First-principles data

## tetragonal Na2PbTc (P4/nmm)
r2SCAN results
density: 5.59 g/cm³
energy above competing phases: 403 meV/atom
cohesive energy: 2.59 eV/atom
states at Fermi level: 0.47 per eV per atom

## monoclinic C3Cr2Ga3Mn2Nb2 (C2/c)
r2SCAN results
density: 7.24 g/cm³
energy above competing phases: 45 meV/atom
cohesive energy: 5.09 eV/atom
states at Fermi level: 0.39 per eV per atom

## tetragonal GaV (P4/mmm)
r2SCAN results
density: 6.98 g/cm³
cohesive energy: 4.06 eV/atom
states at Fermi level: 0.504 per eV per atom

## monoclinic CO4Tl4 (Cm)
r2SCAN results
density: 7.51 g/cm³
energy above competing phases: 48 meV/atom
cohesive energy: 4.03 eV/atom

## monoclinic Cu2F6Fe (C2/c)
r2SCAN+U results
density: 4.72 g/cm³
energy above competing phases: 63 meV/atom

## orthorhombic O8Ru3 (Pmna)
r2SCAN results
density: 6.18 g/cm³
energy above competing phases: 33 meV/atom
cohesive energy: 4.74 eV/atom
states at Fermi level: 0.44 per eV per atom

## monoclinic Sb4Sr5V (C2)
r2SCAN results
density: 4.78 g/cm³
energy above competing phases: 51 meV/atom
cohesive energy: 3.46 eV/atom

## Mg4Si (I4/m)
r2SCAN results
density: 2.07 g/cm³
energy above competing phases: 190 meV/atom
cohesive energy: 2.23 eV/atom
states at Fermi level: 0.36 per eV per atom

## orthorhombic Ag3B3Hf2 (Cmcm)
r2SCAN results
density: 11.07 g/cm³
energy above competing phases: 19 meV/atom
cohesive energy: 5.58 eV/atom
states at Fermi level: 0.18 per eV per atom

## orthorhombic BN2O3Y3 (Pmmm)
r2SCAN results
density: 3.94 g/cm³
energy above competing phases: 218 meV/atom
cohesive energy: 6.75 eV/atom

## Ti2ReIr (Cmcm)
r2SCAN results
density: 13.30 g/cm³
energy above competing phases: -95 meV/atom
cohesive energy: 6.85 eV/atom
states at Fermi level: 0.17 per eV per atom

## orthorhombic yttrium orthoferrite (Pnma)
r2SCAN results
density: 5.71 g/cm³
energy above competing phases: 0 meV/atom
cohesive energy: 6.27 eV/atom
measured: density = 5.667 g/cm³ (perovskite, from unit-cell volume)

## Cu5AgP2 (P4mm)
r2SCAN+rVV10 results
density: 7.48 g/cm³
energy above competing phases: 16 meV/atom
cohesive energy: 3.94 eV/atom
states at Fermi level: 0.35 per eV per atom

## orthorhombic GeLiS4Sc (Pnma)
r2SCAN+rVV10 results
density: 2.90 g/cm³
energy above competing phases: 14 meV/atom
cohesive energy: 4.48 eV/atom

## tetragonal K2Po4Rb2Zr (P-4)
r2SCAN results
density: 4.52 g/cm³
energy above competing phases: 31 meV/atom
cohesive energy: 2.97 eV/atom

## monoclinic Pt4Sb4Zr3 (Cm)
r2SCAN results
density: 10.04 g/cm³
energy above competing phases: 7 meV/atom
cohesive energy: 5.54 eV/atom

## Ti2RhCu2Ge2Si2 (Pnma)
r2SCAN results
density: 6.84 g/cm³
energy above competing phases: 138 meV/atom
cohesive energy: 4.81 eV/atom
states at Fermi level: 0.36 per eV per atom

## tetragonal Hg3Pd4Te2 (P-4m2)
r2SCAN+rVV10 results
density: 10.50 g/cm³
cohesive energy: 2.93 eV/atom
states at Fermi level: 0.47 per eV per atom

## orthorhombic LiO3Sc2 (Cmmm)
r2SCAN results
density: 3.94 g/cm³
energy above competing phases: 26 meV/atom
cohesive energy: 6.24 eV/atom
states at Fermi level: 0.21 per eV per atom

## monoclinic ordered In2.5Al0.5O2 (C2/m)
r2SCAN results
density: 6.69 g/cm³
cohesive energy: 4.26 eV/atom
states at Fermi level: 0.142 per eV per atom

## Ca3SnO4 (P21/m)
r2SCAN results
density: 4.29 g/cm³
energy above competing phases: 70 meV/atom
cohesive energy: 5.34 eV/atom

## monoclinic Ca3Mo2O7 (Cc)
r2SCAN+U results
density: 4.62 g/cm³
energy above competing phases: 10 meV/atom

## GeNbO4 (Cc)
r2SCAN results
density: 5.37 g/cm³
energy above competing phases: 43 meV/atom
cohesive energy: 5.94 eV/atom

## Ta2Cr2C3 (R-3m)
r2SCAN results
density: 10.63 g/cm³
energy above competing phases: 29 meV/atom
cohesive energy: 6.90 eV/atom
states at Fermi level: 0.24 per eV per atom

## CdO (Fm-3m)
r2SCAN results
density: 8.18 g/cm³
cohesive energy: 3.21 eV/atom
measured: density = 8.15 g/cm³ (rock-salt), cohesive energy = 148 kcal/mol

## BaCu2O3 (Pnma)
r2SCAN+U results
density: 6.26 g/cm³

## cubic Mo2NbSc (Fm-3m)
r2SCAN results
density: 7.94 g/cm³
cohesive energy: 5.26 eV/atom
states at Fermi level: 1.45 per eV per atom

## tetragonal Ba3Ni2P4 (P41212), NM calculation
r2SCAN results
density: 5.31 g/cm³
cohesive energy: 4.09 eV/atom
states at Fermi level: 0.272 per eV per atom

## tetragonal GaNiTe2 (I-42d)
r2SCAN+rVV10 results
density: 6.20 g/cm³
energy above competing phases: 114 meV/atom
cohesive energy: 3.46 eV/atom
states at Fermi level: 0.55 per eV per atom

## rhombohedral B4CN4 (R-3c)
r2SCAN results
density: 2.18 g/cm³
energy above competing phases: 59 meV/atom
cohesive energy: 6.87 eV/atom

## CoMo6Se8 Chevrel phase
r2SCAN results
density: 6.95 g/cm³
energy above competing phases: 101 meV/atom
cohesive energy: 4.41 eV/atom
states at Fermi level: 0.53 per eV per atom

## Hf2TiTaGa2 (P-4m2)
r2SCAN results
density: 10.98 g/cm³
energy above competing phases: 64 meV/atom
cohesive energy: 5.60 eV/atom
states at Fermi level: 0.69 per eV per atom